First-principles data

Compound	Symmetry	System	Functional	E_form [eV]
AlN2Ta	P6_3/mmc	neutral vacant Al site (VAl), Al-rich	r2SCAN meta-GGA	2.05